DFT results

crystal & symmetry & theory & remark & K$_{0}$ [GPa] & measured \\
\hline
Ti$_{2}$PtPd & P4/mmm, No. 123 & EAM (force field) & - & 146 & - \\
MgZn$_{4}$ & I4/m, No. 87 & PBEsol & - & 69 & - \\
KAlSeTe & I2$_{1}$2$_{1}$2$_{1}$, No. 24 & PET-MAD-S 1.6 (machine-learned potential) & - & 24 & - \\
FeCuZn6 & P4/mmm & PBEsol & not the ground state & 123 & - \\
Cd$_{6}$SSe$_{4}$Te & P3m1, No. 156 & PET-MAD-S 1.6 (machine-learned potential) & - & 47 & - \\
MgZn$_{2}$SSe$_{2}$ & Immm, No. 71 & PET-MAD-S 1.6 (machine-learned potential) & - & 77 & - \\
ZrCuIn$_{5}$ & P4/mmm, No. 123 & PBEsol & - & 78 & - \\
Pb$_{3}$ZnSe$_{2}$Te$_{2}$ & R-3m, No. 166 & GFN1-xTB (tight binding) & - & 74 & - \\
LaAlTa$_{2}$O$_{8}$ & Imm2, No. 44 & MACE-MPA-0 (machine-learned potential) & - & 146 & - \\
Na2AlGaTe4 & I-42m & WC & - & 26 & - \\
Ru4CuAl5 & P-6m2 & MACE-MPA-0 (machine-learned potential) & - & 156 & - \\
Hf$_{2}$ZrSnSe$_{8}$ & P3m1, No. 156 & rVV10 & - & 35 & - \\
KRbAgRhF$_{6}$ & F-43m, No. 216 & WC & - & 55 & - \\
BeZn3Cd2S4Se2 & P1 & PET-OMAD-S (machine-learned potential) & - & 68 & - \\
Y$_{3}$ScPt$_{4}$ & P4/mmm, No. 123 & PET-OMat-S (machine-learned potential) & - & 115 & - \\
SrAgIrGe$_{2}$ & I-4m2, No. 119 & PBEsol & - & 90 & - \\
K$_{2}$InBr$_{5}$ & C2, No. 5 & PBEsol & - & 8 & - \\
Pb$_{6}$SiO$_{8}$ & F-43m, No. 216 & LDA & - & 44 & - \\
Ti$_{2}$PdAl$_{3}$ & R-3m, No. 166 & EAM (force field) & doubtful: it relaxed to a cell whose proportions differ from the given one's by over 8% & 69 & - \\
Hg$_{2}$GaAl & C2/m, No. 12 & HSE03 & - & 48 & - \\
In$_{2}$Ga$_{2}$P$_{3}$As & Cmm2, No. 35 & PET-OMAD-S (machine-learned potential) & - & 67 & - \\
ZrPtGe & F-43m, No. 216 & PBEsol & - & 160 & - \\
alpha-cristobalite-like CO2 & P41212 & r²SCAN & - & 143 & CO2 (Pa-3): bulk modulus = 6.35 GPa (150 K, adiabatic) \\
LaBr$_{2}$I & Cmcm, No. 63 & PBEsol & - & 16 & - \\
Li$_{2}$SrPbBi$_{2}$ & P-3m1, No. 164 & SevenNet-l3i5 (machine-learned potential) & - & 21 & - \\
Sn7C & P-43m & PBEsol & - & 52 & - \\
MgGePAs & I212121 & PET-MAD-S 1.6 (machine-learned potential) & - & 61 & - \\
SnC2N2O2 & P-1 & rVV10 & - & 21 & - \\
In$_{4}$AsP$_{3}$ & Cm, No. 8 & SevenNet-0 (machine-learned potential) & - & 54 & - \\
SrCuSn2Si & I4mm & PBEsol & - & 66 & - \\
HgSbAs & P3m1 & PBEsol & - & 41 & - \\
MgCdZnMoO$_{6}$ & R3, No. 146 & SevenNet-l3i5 (machine-learned potential) & - & 123 & - \\